* Ga3Pd2Mg2, (001)-cut slab, about 12 Å thick (on the ordered crystal's own axes), with Zn for the outermost Ga: DFT-LDA work function 3.70 eV
* SnInAu2Ba, (100)-cut slab, about 9 Å thick, with Pd for the outermost Au: DFT (PBEsol) work function 3.71 eV
* W8V(110) surface (I4/mmm), 6.6 Å film: r2SCAN meta-GGA work function 4.92 eV
* Y2PdCuAl4 (Amm2), (010) surface, 4.2 Å film: DFT (PBEsol) work function 3.94 eV
* VB2 (vanadium diboride), (10-11)-cut slab, about 8 Å thick, with Ta for the outermost V: r2SCAN meta-GGA work function 4.32 eV
* IrMgGe(10-10) surface (P-62m), 11.4 Å film: DFT (PBEsol) work function 4.12 eV
* Nb2MoCo (Fm-3m), (110) surface, 4.4 Å film: r2SCAN meta-GGA (remark: doubtful) work function 4.35 eV
* Nb3W4 (R-3m), (10-11) surface, 7.7 Å film: mBEEF work function 4.22 eV
* Ta4Rh5, (100) film, about 8 Å thick ({110} on the underlying cubic axes), with Co for the outermost Rh: HSE06 hybrid DFT (remark: doubtful: the result may owe much to the strain of another method's geometry) work function 4.14 eV
* Al2Sr3Si2(010) surface (Immm), 11.9 Å film: r2SCAN meta-GGA work function 3.40 eV
* RhLaAsO(100) surface (P4/nmm), 4.1 Å film: DFT-LDA work function 4.52 eV
* Y2CaO2(100) surface (I4/mmm), 7.8 Å film: r²SCAN+D3(BJ) work function 2.74 eV
* AgLa3Mg2(110) surface (P4/mmm), 11.0 Å film: r²SCAN+SOC work function 3.02 eV
* InMgBa4(110) surface (P4/mmm), 9.0 Å film: HSE06 hybrid DFT work function 2.60 eV
* ZnCoLa(10-10) surface (P-62m), 18.2 Å film: optPBE-vdW work function 3.01 eV
* AgCoLa2(010) surface (P2_1/m), 6.7 Å film: r²SCAN+rVV10 work function 2.73 eV
* Ba3In2Ge2 (Immm), (010) surface, 10.1 Å film: DFT (PBEsol) work function 2.66 eV
* IrTi2Ge2(100) surface (P4/mnc), 9.6 Å film: SOGGA work function 3.97 eV
* ZnIr3(11-20) surface (P-6m2), 4.1 Å film: DFT (PBEsol) work function 4.88 eV
* Al4GaAg2(11-20) surface (R-3m), 7.5 Å film: HSE06 hybrid DFT work function 4.26 eV
* Cr3Zn2O8(100) surface (C2/m), 4.7 Å film: r2SCAN meta-GGA work function 5.36 eV
* SnZnCoRh(110) surface (F-43m), 4.3 Å film: r2SCAN meta-GGA (remark: doubtful) work function 4.49 eV
* TiFeIrGa (F-43m), (110) surface, 8.4 Å film: r2SCAN meta-GGA (remark: doubtful) work function 4.61 eV
* NiIr2Ru3(11-20) surface (P3m1), 4.0 Å film: r²SCAN+rVV10 work function 4.66 eV